Calculated properties

At the r2SCAN level, the (010) surface of LaMoO4 (C2/c) (5.7 Å film) shows an average distance from each atom to its closest neighbor of 1.909 Å, a slab thickness between the outermost nuclei of 4.752 Å and a minimum interatomic distance of 1.794 Å.
At the r2SCAN level, a (0001)-oriented TaRu$_3$ surface (R-3m) (15.4 Å film) shows an average distance from each atom to its closest neighbor of 2.629 Å, a slab thickness between the outermost nuclei of 13.12 Å and a minimum interatomic distance of 2.555 Å.
According to HSE06, a (010)-oriented Al$_4$PAsSb$_2$ surface (Cm) (4.1 Å film) has an average distance from each atom to its closest neighbor of 2.408 Å, a slab thickness between the outermost nuclei of 3.098 Å and a minimum interatomic distance of 2.286 Å.
At the r2SCAN level, a (010)-oriented Na$_2$PtS$_2$ surface (Immm) (13.2 Å film) shows an average distance from each atom to its closest neighbor of 2.528 Å, a slab thickness between the outermost nuclei of 12.53 Å and a minimum interatomic distance of 2.347 Å.
At the r2SCAN level, a (001)-oriented Ga$_2$Al surface (P4/mmm) (18.4 Å film) shows an average distance from each atom to its closest neighbor of 2.666 Å, a slab thickness between the outermost nuclei of 16.10 Å and a minimum interatomic distance of 2.516 Å.
At the r2SCAN level, a (10-10)-oriented YIrBi surface (P-62m) (6.6 Å film) shows an average distance from each atom to its closest neighbor of 2.795 Å, a slab thickness between the outermost nuclei of 4.967 Å and a minimum interatomic distance of 2.693 Å.
At the HSE06 level, a (11-20)-oriented CdZn$_4$Se$_4$Te surface (R3m) (6.1 Å film) shows an average distance from each atom to its closest neighbor of 2.465 Å, a slab thickness between the outermost nuclei of 5.149 Å and a minimum interatomic distance of 2.397 Å.
According to r2SCAN, the (110) surface of ZrTaRu (I4mm) (11.3 Å film) has an average distance from each atom to its closest neighbor of 2.659 Å, a slab thickness between the outermost nuclei of 9.357 Å and a minimum interatomic distance of 2.534 Å.
At the r2SCAN level, the (100) surface of PdPb2 (I4/mcm) (17.2 Å film) shows an average distance from each atom to its closest neighbor of 2.879 Å, a slab thickness between the outermost nuclei of 16.11 Å and a minimum interatomic distance of 2.788 Å.
According to r2SCAN, a (100)-oriented theta-aluminum oxide surface (11.5 Å film) has an average distance from each atom to its closest neighbor of 1.783 Å, a slab thickness between the outermost nuclei of 9.594 Å and a minimum interatomic distance of 1.746 Å.
According to HSE06, a (100)-oriented CsZnInP$_2$ surface (C2/m) (13.3 Å film) has an average distance from each atom to its closest neighbor of 2.716 Å, a slab thickness between the outermost nuclei of 11.50 Å and a minimum interatomic distance of 2.484 Å.
According to HSE06, a (10-10)-oriented Pb$_6$STe$_5$ surface (P-3m1) (3.9 Å film) has an average distance from each atom to its closest neighbor of 2.935 Å, a slab thickness between the outermost nuclei of 4.043 Å and a minimum interatomic distance of 2.861 Å.
At the r2SCAN level, a (100)-oriented WTiO$_4$ surface (P2$_1$2$_1$2) (4.6 Å film) shows an average distance from each atom to its closest neighbor of 1.837 Å, a slab thickness between the outermost nuclei of 4.609 Å and a minimum interatomic distance of 1.791 Å.
At the PBEsol level, a (101)-oriented MnCo$_5$ surface (P4/mmm) (4.7 Å film) shows an average distance from each atom to its closest neighbor of 2.320 Å, a slab thickness between the outermost nuclei of 4.262 Å and a minimum interatomic distance of 2.214 Å.
According to r2SCAN, a (110)-oriented Y$_3$Cu$_4$Zn$_2$ surface (C2/m) (7.8 Å film) has an average distance from each atom to its closest neighbor of 2.590 Å, a slab thickness between the outermost nuclei of 6.401 Å and a minimum interatomic distance of 2.369 Å.
According to PBEsol, a slab model of the (11-20) surface of Zr$_2$InN (about 10 Å thick (on the ordered crystal's own axes), with Ga for the outermost In) has an average distance from each atom to its closest neighbor of 2.379 Å, a z$_{max}$ − z$_{min}$ of the atomic positions of 7.970 Å and a separation between a replacement atom and the closest atom in the rest of the thin film of 2.930 Å.
According to HSE06, a (010)-oriented Sr$_2$GeNAs surface (P2$_1$/m) (5.9 Å film) has an average distance from each atom to its closest neighbor of 2.285 Å, a slab thickness between the outermost nuclei of 5.053 Å and a minimum interatomic distance of 1.731 Å.
At the r2SCAN level, a (100)-oriented HfZr$_2$CN$_2$ surface (I4/mmm) (9.7 Å film) shows an average distance from each atom to its closest neighbor of 2.209 Å, a slab thickness between the outermost nuclei of 8.059 Å and a minimum interatomic distance of 2.130 Å.
According to r2SCAN, a (010)-oriented Hf$_2$MoPtSi$_2$ surface (Pmn2$_1$) (13.4 Å film) has an average distance from each atom to its closest neighbor of 2.557 Å, a slab thickness between the outermost nuclei of 12.87 Å and a minimum interatomic distance of 2.425 Å.
According to r2SCAN, a (11-20)-oriented La$_2$GaAl$_2$Ge surface (P-6m2) (6.5 Å film) has an average distance from each atom to its closest neighbor of 2.738 Å, a slab thickness between the outermost nuclei of 4.619 Å and a minimum interatomic distance of 2.458 Å.
According to PBEsol, a (010)-oriented Ti$_2$VSi$_3$ surface (Amm2) (3.7 Å film) has an average distance from each atom to its closest neighbor of 2.543 Å, a slab thickness between the outermost nuclei of 2.137 Å and a minimum interatomic distance of 2.524 Å.
According to HSE06, a (010)-oriented magnesium telluride surface (Pmmn) (14.0 Å film) has an average distance from each atom to its closest neighbor of 2.767 Å, a slab thickness between the outermost nuclei of 11.77 Å and a minimum interatomic distance of 2.729 Å.
According to HSE06, the (111) surface plane of ceria (cerium dioxide) (Fm-3m) (6.2 Å film) has an average distance from each atom to its closest neighbor of 2.279 Å, a slab thickness between the outermost nuclei of 4.560 Å and a minimum interatomic distance of 2.255 Å.
At the PBEsol level, a (110)-oriented gallium surface (Cmcm) (15.7 Å film) shows an average distance from each atom to its closest neighbor of 2.681 Å, a slab thickness between the outermost nuclei of 12.72 Å and a minimum interatomic distance of 2.649 Å.